Simulation summary

When the (10-10) surface of Hf3C2N [P-3m1] (8.4 Å film) is calculated with DFT (PBEsol), the DOS within ~0.2 eV of E_F is 0.526 states/eV per atom.

When the Ti5Si (10-10) surface [R32, no. 155] (slab thickness = 8.6 Å) is calculated with HSE06 hybrid DFT, the WF is 3.28 eV.